bare amorphous InGaZnO4, surface Ga atom (bonded to 4 O, and to O of the adsorbate; 2.2 Å below the adsorbate-free surface's top heavy atom) beside intact adsorbed MoO2Cl2, coverage 0.86 per nm²
functional: HSE06 ΔSCF on r2SCAN+rVV10 geometries
remark: its lab check passed, but had no case like this; one small patch, and a learned potential made the glass; partly dissociated, with a bond stretched by over 18%; at best metastable, as a reacted form is lower
Ga 2p3/2 binding energy shift relative to the substrate peak: 0.63 eV

elementary step SiHI* → SiI* + H* on the Si-terminated (011) surface of IrSi (axes b < a < c)
functional: r2SCAN+rVV10//rev-vdW-DF2
remark: the same calculation in rev-vdW-DF2 missed its lab check; the saddle has no imaginary mode on a rigid slab
activation energy (E<sub>a</sub>) relative to the adsorbed reactant state: 0.50 eV

gas-phase reaction between Al(CH<sub>3</sub>)<sub>3</sub> and atomic H yielding Al(CH<sub>2</sub>)(CH<sub>3</sub>)<sub>2</sub> and H<sub>2</sub> by abstraction
functional: CCSD(T)//ωB97X-D3(BJ)
remark: the same calculation in ωB97M-V missed its lab check on activation energies
ΔH‡ (298 K, doublet path, vs. separated reactants): 28.2 kJ mol⁻¹

a-SiO<sub>2</sub> (4.1 OH/nm²), reaction O-[C4H12NSi]* + Hf(OiPr)4 → O-Hf(OiPr)3* + [C4H12NSi]OiPr (Hf(OiPr)4 = tetraisopropoxohafnium) at a full inhibitor layer of bis(dimethylamino)dimethylsilane (bound by SiMe2(NMe2)2 + H* → SiC4H12N* + C2H7N; 2.1 per nm²), less one molecule per cell,, in-plane cell area 1.45 nm², pressure of the gas 10 Pa
functional: transition-state theory on ωB97M-V//r2SCAN+rVV10
remark: not checked against measurements; an unconfirmed saddle; crowded by its periodic images; one patch of a glass that a learned potential made; the reference layer relaxed to a lower form; the slab has a lower form; with estimated vibrations
log₁₀ of the net reaction rate per surface site (s⁻¹) at 150 °C, side reactions ignored: -7.1
log₁₀ of the net reaction rate per surface site (s⁻¹) at 250 °C, side reactions ignored: -6.6
log₁₀ of the net reaction rate per surface site (s⁻¹) at 350 °C, side reactions ignored: -6.2

gas-phase reaction Si(CH2Ph)(OMe)3 → Si(OMe)3 + CH2Ph
functional: PBE0-D3(BJ)
bond dissociation energy at 298 K (as an enthalpy): 337.4 kJ mol⁻¹
ΔS(298 K, 1 bar) for the reaction: 194 J/(mol K)

Si, (O<sub>i</sub> + S<sub>Si</sub>) complex, charge +1, spin 1/2, about C1 symmetry, nucleus: S with 3 Si at 2.26 to 2.36 Å, part of the defect, 2.93 Å from the atom with the most spin
functional: r2SCAN on HSE06 geometries
remark: the isotropic part lacks core polarization
isotropic component of the sulfur-33 hyperfine interaction: 137 MHz
³³S anisotropic hf interaction constant b (A<sub>parallel</sub> = a<sub>iso</sub> + 2b): 1.36 MHz

the gas-phase abstraction HfF4 + CH3 → HfF3 + CH3F
functional: transition-state theory with Eckart tunneling on ωB97M-V//ωB97X-D3(BJ)
remark: not checked against measurements; strong spin-orbit coupling is left out
common logarithm of the high-pressure limiting rate coefficient in cm³ molecule⁻¹ s⁻¹ at 100 °C: -41.4
common logarithm of the high-pressure limiting rate coefficient in cm³ molecule⁻¹ s⁻¹ at 200 °C: -35.2
common logarithm of the high-pressure limiting rate coefficient in cm³ molecule⁻¹ s⁻¹ at 300 °C: -31.1
common logarithm of the high-pressure limiting rate coefficient in cm³ molecule⁻¹ s⁻¹ at 400 °C: -28.2

amorphous oxide with a metal composition of In:Ga:Zn = 3:2:1, Zn atom (neighbours O at 2.00, 2.02, 2.02, 2.08 and 2.25 Å; nearest metal Zn at 2.97 Å; 2.31 Å from the defect) at interstitial H (charge 0; as H on metal; nearest metals Zn at 1.7 Å, Zn at 2.3 Å, Ga at 2.9 Å, Ga at 3.2 Å and Ga at 3.3 Å)
functional: LAK on r2SCAN geometries
remark: a learned potential made the glass; the structure isn't a minimum in HSE06; this form is never the stable one in HSE06
local s spin magnetization inside the PAW sphere: -0.002 electrons
atomic p spin population (PAW sphere): -0.002 electrons
n<sub>d</sub>↑ − n<sub>d</sub>↓ in the atom's PAW sphere: 0.011 electrons

amorphous oxide with a metal composition of In:Ga:Zn = 5:1:3, Zn atom (neighbours O at 1.89, 1.90 and 1.91 Å; nearest metal In at 3.15 Å; 2.27 Å from the defect) at an O vacancy (charge +1; the missing O was bonded to 2 In, 1 Ga and 1 Zn; nearest metals In at 2.1 Å, Zn at 2.3 Å, In at 2.6 Å, In at 3.2 Å and Ga at 3.2 Å)
functional: r2SCAN
remark: a learned potential made the glass; it may ionize in a larger cell; this form is never the stable one in HSE06
local s spin magnetization inside the PAW sphere: 0.005 electrons
atomic p spin population (PAW sphere): 0.010 electrons
n<sub>d</sub>↑ − n<sub>d</sub>↓ in the atom's PAW sphere: 0.011 electrons

LuAu<sub>3</sub> (space group Pmmn, orthorhombic), r²SCAN geometry, a < c < b setting
functional: r2SCAN + Boltzmann transport with a constant relaxation time
remark: this method missed its lab check on Hall coefficients for a constant mean free path; the mean Hall coefficient's sign depends on the scattering that is assumed
low-field Hall coefficient R<sub>0</sub> for H ∥ a at T = 295 K: -2.72 ×10⁻¹⁰ m³/C
ordinary R<sub>H</sub> at 295 K (H ∥ b, low-field limit, negative if electron-like): -2.78 ×10⁻¹⁰ m³/C
ordinary part of the weak-field Hall coefficient at 295 K for H//c (R<sub>H</sub> < 0 if electron-like): 0.291 ×10⁻¹⁰ m³/C
direction-averaged initial slope dρ_H/dB of the ordinary Hall resistivity at 295 K (negative if electron-like): -1.74 ×10⁻¹⁰ m³/C

amorphous oxide of Ga and Zn in the atomic ratio 2:1, O atom (bonded to 3 Ga; 3.14 Å from the defect) at interstitial H (charge +1; as a hydroxyl; nearest metals Ga at 2.2 Å, Ga at 2.3 Å, Ga at 2.6 Å, Ga at 2.8 Å and Ga at 3.4 Å)
functional: r2SCAN
remark: such values missed their lab check; a learned potential made the glass
¹⁷O quadrupolar coupling constant C_Q: 4.29 MHz
asymmetry parameter of the nuclear quadrupole interaction: 0.38

diamond-cubic Ge (space group Fd-3m), Ti on Ge's site, net spin 0 μB at charge 0 and 1 μB at charge -1
functional: DD-r2SCAN
remark: such values missed their lab check
Franck–Condon relaxation energy in charge state 0 after a vertical transition from charge state -1: 0.03 eV
S<sub>HR</sub> in charge state 0, from the geometry of charge state -1: 1.9
effective phonon energy ħΩ in charge state 0, along the 0/-1 configuration coordinate: 16 meV
Franck–Condon relaxation energy in charge state -1 after a vertical transition from charge state 0: 0.03 eV
S<sub>HR</sub> in charge state -1, from the geometry of charge state 0: 1.9
effective phonon energy ħΩ in charge state -1, along the 0/-1 configuration coordinate: 16 meV

isolated neutral Al–Xe diatomic system, energies in the center-of-mass system, classical scattering by the repulsive branch of the lowest state identified
functional: scalar-relativistic ωB97M-V
remark: not checked against measurements
cross section for momentum transfer at an energy of 100 eV: 4.50 Å²
cross section for momentum transfer at an energy of 300 eV: 2.50 Å²
cross section for momentum transfer at an energy of 1000 eV: 1.24 Å²
cross section for momentum transfer at an energy of 3000 eV: 0.582 Å²

wurtzite GaN with Mg on 2.08% of the cation sites and O on 2.08% of the anion sites, stress-free, one quasi-random Ga47MgN47O cell, single domain
functional: PBEsol
remark: the same calculation in r2SCAN+rVV10 missed its lab check
piezoelectric tensor component d<sub>33</sub>: 2.8 pm/V
piezoelectric tensor component d<sub>31</sub>: -1.5 pm/V
piezoelectric tensor component d<sub>15</sub>: -3.3 pm/V
d<sub>33</sub>,f of a substrate-clamped film along the c axis: 2.07 pm/V

bare Ru(0001), reaction Hf(NMe2)4 → Hf(NMe2)3* + NMe2* (Hf(NMe2)4 = tetrakis(dimethylamido)hafnium) at a full inhibitor layer of methoxytrimethylsilane (bound by SiMe3(OMe) → SiC4H11O* + ½ H2; 2.5 per nm²), 1.57 nm² cell
functional: r2SCAN+rVV10
remark: not checked against measurements; the inhibitors move aside, over an unknown barrier
final-state energy with products adsorbed, relative to reactants at infinite separation: -0.09 eV

bare Mo(110), C atom (in C12H11Mo; bonded to H and 2 C, and to Mo of the surface) of reacted Mo(C6H6)2 (split into C12H11Mo (on Mo) and H (on Mo)), coverage 0.89 per nm²
functional: r2SCAN ΔSCF on r2SCAN+rVV10 geometries
remark: its lab check passed, but had no case like this; other products may be lower
E<sub>B</sub>(C 1s) (E<sub>F</sub> = 0, calibrated to one experimental line): 284.05 eV